{"formula": "amorphous In-Ga oxide (In:Ga = 1:2)", "case": "In atom (neighbours O at 2.05, 2.05, 2.07 and 2.16 Å; nearest metal Ga at 3.15 Å; 2.72 Å from the defect) at an O vacancy (charge +1; the missing O was bonded to 2 In and 1 Ga; nearest metals Ga at 1.9 Å, In at 2.7 Å, Ga at 3.0 Å, Ga at 3.2 Å and In at 3.2 Å)", "xc": "DFT-r2SCAN", "remark": "not checked against measurements; a learned potential made the glass; it may ionize in a larger cell; this method's Ga and In couplings were 30 to 70% too small in two measured radicals; the isotropic part lacks core polarization; this form is never the stable one in HSE06", "isotropic part of the ¹¹⁵In hyperfine tensor [MHz]": 60.3, "principal hyperfine parameter Aii of ¹¹⁵In (smallest in magnitude) [MHz]": 59.4, "second-strongest principal hyperfine coupling to the indium-115 nucleus [MHz]": 59.5, "¹¹⁵In hyperfine coupling tensor principal component (largest in magnitude) [MHz]": 61.9}
{"formula": "H_i near the SiO2/4H-SiC(1-100) interface", "case": "depth of 1.8 Å in amorphous SiO2 from interface 1, 1 O neighbor(s) in charge state +1, 1 O neighbor(s) in charge state -1", "xc": "DFT-HSE06", "remark": "one site in one model; the H stays a proton, with its electrons on the stack's own atoms; this method missed its lab check", "ε(+1/0) − E_VBM, 4H-SiC [eV]": 1.60, "EC − ε(+1/0) of 4H-SiC [eV]": 1.54, "thermodynamic charge-state transition energy (+1/0) measured from the valence band top of amorphous SiO2 [eV]": 3.79, "thermodynamic transition level (+1/0), energy below the conduction band minimum of amorphous SiO2 [eV]": 3.68, "ε(0/-1) − E_VBM, 4H-SiC [eV]": 1.62, "EC − ε(0/-1) of 4H-SiC [eV]": 1.52}
{"formula": "Co in place of one Al atom 4.7 Å below the Al(111) surface", "xc": "rev-vdW-DF2", "remark": "a lower magnetic state may have been missed", "height h of Co above the top atoms of the bare surface [Å]": -4.92, "off-center displacement of Co [Å]": 0.22, "r(Co–nearest Al) [Å]": 2.69, "q_Bader(Co) [e]": -1.07, "maximum host-atom displacement [Å]": 0.28}
{"formula": "interstitial H in amorphous Ga-Zn oxide (Ga:Zn = 5:1)", "case": "174-atom sample no. 4, Fermi level at the conduction band minimum, against ½H2", "xc": "HISS", "remark": "a learned potential made the glass; not checked against measurements", "minimum formation energy among the sites for charge +1 [eV]": -0.07, "formation energy E_f at the most favorable site for charge -1, with the -1 state restricted to the hydride [eV]": -0.02}
{"formula": "clean Ru(0001)", "case": "Pt atom (in C9H15Pt; bonded to 8 C) of the adsorbed product of the step Pt(MeCp)Me3 → C9H15Pt* + H* (Pt(MeCp)Me3 dissociates at a C-H bond of the ring's methyl), at a coverage of 0.99/nm²", "xc": "r2SCAN ΔSCF on r2SCAN+rVV10 geometries", "remark": "not checked against measurements; the product may have lower forms; a charge-transfer final state, so the main line may lie higher; less sure for a transition metal in a compound", "core-level Pt 4f7/2 binding-energy shift (relative to Pt bonded to 8 C in gaseous Pt(MeCp)Me3, after adding the adsorbate-free surface's work function) [eV]": -0.34, "final-state (screening) part of the Pt 4f7/2 shift (relative to Pt bonded to 8 C in gaseous Pt(MeCp)Me3, after adding the adsorbate-free surface's work function) [eV]": -2.26}
{"formula": "hydroxylated ZrO2(-111) in the monoclinic phase, with 4.5 bridging OH/nm²", "case": "reaction O-H* + MoO2Cl2 → O-MoO2Cl* + HCl at a full inhibitor layer of acetylacetone (enol) (bound by Hacac + OH* → C5H7O2* + H2O; 3.0 per nm²), less one molecule per cell,, 1.33 nm² of surface per supercell", "xc": "HSE06-D3(BJ)//r2SCAN+rVV10", "remark": "not checked against measurements; from a constrained structure, not a true saddle; the reference layer relaxed to a lower form", "apparent activation energy relative to the separated reactants [eV]": -1.73, "ΔE‡ shift of the TS level by the inhibitor (inhibited − uninhibited, best site on each) [eV]": 0.60}
{"formula": "cubic Ir", "sg": "Fm-3m", "case": "V on Ir's site at the top of the slip by 1/6[11-2] on (111)", "xc": "DFT-r2SCAN", "remark": "not checked against measurements", "ΔE_seg (site adjacent to the fault plane, nearest position, negative = segregation favored) [eV]": 0.098, "minimum segregation energy among sites near the fault, negative if attractive [eV]": -0.163, "change in fault energy per 1% of sites, estimated for a dilute random solid solution [mJ/m²]": -2.3}
{"formula": "Mo(110)/m-HfO2(010)/Mo(110) stack with 5.6 extra O atoms per nm²", "case": "Hf atom (bonded to 7 O at 2.01 to 2.24 Å; 3.2 Å into the monoclinic HfO2(010) from the electrode's outer plane) in a stack", "xc": "DFT-r2SCAN", "remark": "one small model of the interface", "Hf Bader charge (ground state) [e]": 2.70, "occupancy gain of the atom carrying the core hole (states within about ±1 eV of EF)": 0.30}
{"formula": "methylated amorphous SiO2 (a model of SiOCH), with 2.8 Si-CH3 and 1.4 OH per nm², carrying the product of O-H* + RuCp2 → O-Ru(C5H5)* + CpH", "case": "reaction Ru(C5H5)* + H2 → RuH* + CpH, 1.45 nm² supercell, gas pressure 10 Pa", "xc": "transition-state theory on HSE06-D3(BJ)//r2SCAN+rVV10", "remark": "not checked against measurements; one patch of a glass that a learned potential made; the slab may have a lower form; with estimated vibrations", "−kB d ln k_des/d(1/T) of the gaseous product at 250 °C [eV]": 2.73, "log10 of the desorption rate constant of the gaseous product in s⁻¹ at 250 °C": -7.7}
{"formula": "clean (110) surface of RuAl", "case": "surface Al atom (bonded to 6 Ru and 3 Al, and to Cl of the adsorbate; level with the adsorbate-free surface's top heavy atom; one of 2 alike) beside reacted WCl5 (split into Cl3W (on Al and Ru) and 2 × Cl (on Al and Ru)), at a coverage of 1.00/nm²", "xc": "RPBE ΔSCF on r2SCAN+rVV10 geometries", "remark": "its lab check passed, but had no case like this; other products may be lower", "aluminum 2p3/2 core-electron binding energy shift (ΔCEBE) from the same level in the substrate [eV]": 0.61}
{"formula": "polar orthorhombic (Pca21) ZrO2 with V on 12.5% of the cation sites and N on 6.25% of the anion sites", "case": "stress-free, one quasi-random Zr28V4O60N4 cell, single domain, axis 1 the long one and 3 along the polarization as counted from fluorite", "xc": "DFT-PBEsol", "remark": "not checked against measurements; a more distorted form of the stress-free polar phase is lower", "piezoelectric stress constant e33 [C/m²]": -1.61, "piezoelectric stress constant e31 [C/m²]": -2.09, "piezoelectric stress constant e32 [C/m²]": -1.61, "piezoelectric stress constant e15 [C/m²]": -0.30, "piezoelectric stress constant e24 [C/m²]": 0.83}
{"formula": "wurtzite GaN", "sg": "P63mc", "case": "interstitial O, charge +1, 1 unpaired electron, no free-carrier scattering, 1e20 defects/cm³, averaged over directions", "xc": "r2SCAN + T-matrix and Boltzmann transport", "remark": "this method missed its lab check on dopants that give free carriers; the defect's scattering is probably a little low; leaves out scattering by the defect's spin or reorientation", "LTC at 300 K with the defect modelled as massless and altering only the interatomic force constants [W/(m·K)]": 145}